DFT results

Calculations on a neutral Zn antisite on the La site (Zn_La) in tetragonal La₂MnZnN (P4/mmm, #123) (supercell size: 30 atoms, reference: pure elements) with LDA (remark: doubtful: it includes the strain energy of another functional's geometry) yield a formation energy of 3.05 eV. Calculations on a (101̄1)-oriented slab of PtAg₂ (parent-cubic {511} orientation, thickness of about 11 Å, with replacement of the outermost silver by palladium) with PBEsol yield a mean distance to the nearest neighbour of 2.719 Å, a height between the outermost atoms of 10.55 Å and a distance from a replaced site to the nearest atom of the rest of the film of 2.672 Å. Calculations on a neutral Cr vacancy in CrAsSe (P213) (24-atom cell) with HSE06 yield a calculated widest gap near the Fermi level of 0.952 eV, a calculated gap between filled and empty levels of 0.952 eV, a net spin moment of the cell of 18 μB and a largest spin moment on one atom of 3.197 μB. With MS0, we obtain for the (101) surface of WNi3Zn2 (P4/mmm) (10.3 Å film) a density of states within about 0.2 eV of the Fermi level of 0.656 states/eV per atom. With PBEsol, we obtain for monoclinic HfZrSe₄ (Pc, #7) (remark: doubtful) a mean electron effective mass of 1.72 electron masses. Calculations on a two-dimensional (2D) nanosheet of monoclinic InSbSTe₂ (Pm, #6) (1 layer thick) with rVV10 yield a mean electron effective mass of 0.25 electron masses. Calculations on Ag substituting for Mg in Mg2Ti3AlS8 (R-3m) (1 in 4) with MS1 (remark: doubtful: it includes the strain energy of another functional's geometry) yield a substitution energy of 1.79 eV. With LDA, we obtain for a substitutional Ga impurity at the Al site (Ga_Al) (next to 6 Al, 4 Ni and 4 Ru) in tetragonal RuRhNiAl₃ (P4mm, #99) (site fraction 1/12) (remark: doubtful: it includes the strain energy of another functional's geometry) a substitution energy of 0.59 eV. With PBEsol, we obtain for LaIr4B4 (P42/n) a formation energy of -0.57 eV per atom. Calculations on the tetragonal RhCu₄Al₅(101) surface (P4/m, #83) (film 10.9 angstroms in thickness) with optPBE-vdW (remark: doubtful: it includes the strain energy of another functional's geometry) yield a surface energy of 1.38 J/m². With r2SCAN, we obtain for monoclinic BaWN₃ (C2/m, #12) a calculated band gap of 1.42 eV. Calculations on a substitutional Fe impurity at the Mo site (Fe_Mo) (site 2 of 3) in orthorhombic WMo₃S₂Se₆ (Pmm2, #25) (site fraction 1/6) with HISS (remark: doubtful: the k-points may have missed a band edge, or a crossing of bands) yield a calculated gap between filled and empty levels of 0.105 eV.